With DFT (r2SCAN), we obtain for Y5Mo2O12(1 1 -2) surface (#12) (remark: on (11−2), next to O and Y) a r2SCAN H2* dissociation barrier of 0.57 eV, a r2SCAN activation energy for H2 dissociation from the gas phase of 0.43 eV, a dissociative chemisorption energy of H2 with fragments on neighbouring sites at the r²SCAN level of 0.31 eV and a transition-state (TS) energy for H2 splitting at the r2SCAN level of 0.43 eV.
Calculations on the (102) surface of PrCuSb2 (P4/nmm) with DFT (r2SCAN) (remark: on (102), nearest to Pr and Sb) yield a r2SCAN H2* dissociation barrier of 0.77 eV, a r2SCAN activation energy for H2 dissociation from the gas phase of 0.631 eV, a dissociative chemisorption energy of H2 with fragments on neighbouring sites at the r²SCAN level of 0.40 eV and a transition-state (TS) energy for H2 splitting at the r2SCAN level of 0.63 eV.
With DFT (r2SCAN), we obtain for La4Te3S(01-18) surface (#166) (remark: on (01−18), next to La) a r2SCAN H2* dissociation barrier of 0.52 eV, a r2SCAN activation energy for H2 dissociation from the gas phase of 0.394 eV, a dissociative chemisorption energy of H2 with fragments on neighbouring sites at the r²SCAN level of -0.49 eV and a transition-state (TS) energy for H2 splitting at the r2SCAN level of 0.39 eV.
With DFT (r2SCAN), we obtain for BaPdGe(1 1 1) surface (#198) (remark: on the first side of (111), next to Pd) a r2SCAN H2* dissociation barrier of 0.02 eV and a transition-state (TS) energy for H2 splitting at the r2SCAN level of -0.10 eV.